Computed values

* H atom transfer from adsorbed PH3 to the Al-terminated NiAl(100) surface, leaving PH2*: rev-vdW-DF2 (remark: not checked against measurements) reaction energy with each species adsorbed separately -1.22 eV
* tetragonal TiAl in P4/mmm, L10 structure, in biaxial tension in (100), equal strains in the plane, free along its normal: DFT-r2SCAN (remark: not checked against measurements; run without spin, though a magnetic state lies lower at the highest stress) theoretical biaxial strength at the first true-stress peak 9.96 GPa, engineering strain at the ideal biaxial strength 10 %, ideal biaxial strength normalised to the biaxial modulus (σ_max/M) 0.052
* Ag in Fm-3m, La on Ag's site at the coherent twin boundary on (111): PBEsol on rescaled r2SCAN geometries (VASP) (remark: not checked against measurements) segregation energy at the site closest to the fault plane (negative = bound) -0.020 eV, E_seg at the most stable site near the fault, negative for binding -0.030 eV
* β-Si3N4(10-10) covered with NH2 (4.5 nm⁻²) and NH (4.5 nm⁻²), band of the antisymmetric Si-N stretch of NH bonded to two Si (one mode per cell) at the reacting site after the step N-H* + SiMe3(NMe2) → N-SiMe3* + HNMe2, 1.3 nm² cell: HSE06-D3(BJ) (remark: the product may have lower forms) bond length averaged over the stretching bonds 1.730 Å
* the gas-phase protolysis SiH2I2 + CH3CH(CH3)OH → SiH2IOCH(CH3)2 + HI: ωB97X-D3(BJ) entropy change of the reaction at 298 K and 1 bar -23.3 J/(mol K), ΔZPE_rxn -11.0 kJ/mol
* otherwise H-covered Si(110), band of the bend of GeH bonded to Ge and two Si (2 modes per cell) at the reacting site after the step GeH4(g) → GeH3* + H* (at two bonded surface atoms (bare Ge and bare Ge)), 1.3 nm² cell: rev-vdW-DF2 (remark: not checked against measurements; the product may have lower forms) infrared band strength per cell for out-of-plane polarisation 1.1 km/mol
* PH3* on Al-terminated Ni2Al3(10-11): rev-vdW-DF2 ΔE_ZPE upon adsorption 0.06 eV, net atoms-in-molecules (AIM) charge of the adsorbate -0.17 e, ΔΦ upon adsorption (1 adsorbate per 1.21 nm²) -0.43 eV, highest harmonic vibrational frequency of the adsorbate 2334 1/cm
* a 3-atom Mg cluster on bare InP(110), lowest form found, unreacted with the surface: rev-vdW-DF2 (remark: the same calculation in r2SCAN+rVV10 missed its lab check; may include a change of the surface itself; the intact adatom is only metastable; a cluster fell apart in this method; the flat form isn't level) island binding energy per atom with respect to well-separated adatoms (> 0 if bound) -0.03 eV, E_detach (one atom to an isolated adatom) 0.35 eV
* Pca2_1 HfO2 (100) slab in vacuum (6 cation layers), polar axis c, with 2 NH3 taken up on each face per 25 Å² cell: r2SCAN+rVV10 (remark: not checked against measurements; it may have no barrier to the lower form; only metastable) (d_1,2 − d_bulk)/d_bulk for cation planes numbered from the surface (mean over both sides of the slab) 4.4 %, (d_2,3 − d_bulk)/d_bulk for cation planes numbered from the surface (mean over both sides of the slab) 1.3 %, (d_3,4 − d_bulk)/d_bulk for cation planes numbered from the surface (mean over both sides of the slab) 0.7 %
* amorphous In-Ga-Zn-O (In:Ga:Zn = 1:1:2), O atom (bonded to 1 In, 2 Ga and 1 Zn; 3.22 Å from the defect) at interstitial H (charge +1; as a hydroxyl; nearest metals Zn at 2.4 Å, In at 2.6 Å, In at 2.7 Å, Zn at 2.9 Å and Zn at 3.0 Å): DFT-r2SCAN (remark: such values missed their lab check; a learned potential made the glass) NQCC C_Q for ¹⁷O 2.97 MHz, EFG asymmetry parameter η 0.60
* the product complex of the gas-phase protolysis SiH2I2 + CH3C(O)OH → SiH2IOC(CH3)(O) + HI, singlet: ωB97M-V//ωB97X-D3(BJ) (remark: not checked against measurements) enthalpy at 298 K with respect to the infinitely separated reactants -23.1 kJ/mol
* reaction HCOOH* → HCO* + OH* on Ru(10-15) precovered with 2.2 tmm per nm², 1.35 nm² cell, tmm: trimethylenemethane: harmonic transition-state theory on rev-vdW-DF2 (remark: this method missed its lab check on clean surfaces' barriers; the layer has a lower arrangement that the search missed; counts from the reactant's rearranged layer; the search may have missed a lower arrangement of the layer; any barrier to entering the layer is left out) log10 of the reactive sticking probability at 300 °C, assuming no blocking by the layer 0.0
* amorphous In-Ga-Zn-O (In:Ga:Zn = 4:1:1), O atom (bonded to 2 In, 1 Ga and 1 Zn; 3.03 Å from the defect) at interstitial H (charge -1; as H on metal; nearest metals In at 1.8 Å, In at 2.1 Å, Zn at 3.0 Å, In at 3.1 Å and In at 3.4 Å): HSE06 on r2SCAN geometries (remark: such values missed their lab check; a learned potential made the glass; usually not the lowest form at this charge) NQCC C_Q for ¹⁷O 3.70 MHz
* rutile SnO2 in P4_2/mnm, Au atom occupying a Sn lattice site, charge -1, spin 1, about D2h symmetry, nucleus: O with 3 Sn at 2.04 to 2.08 Å, 4.7 Å from the atom with the most spin, mean of 2 alike: DFT-HSE06 (remark: the ground state is unsure) p-projected spin magnetization within the atom's PAW sphere 0.010 electrons
* reaction of H3O⁺(aq) with the SiGe model cluster GeH(SiH3)(OH)-SiH3 that hydrolyzes the Ge–Si bond, 3 further explicit waters, etchant at 1 mol/L, an alternative to the lowest path found, dissociative path: r2SCAN-D4/SMD//B3LYP-D4 (remark: this method missed its lab check; rough, as a constrained structure stands in for a saddle; probably too high, as the hydronium must stay beside the bond; ωB97M-V's barriers for Ge and SiGe are far above those from measured etch rates) Gibbs free energy barrier at 25 °C (largest rise from the reactants or any preceding minimum) 182.4 kJ/mol
* an extra W atom in amorphous W64B20N16, relaxed from the largest voids, mean over sites: DFT-r2SCAN (remark: not checked against measurements; a learned potential made the glass) insertion energy relative to bulk W 0.75 eV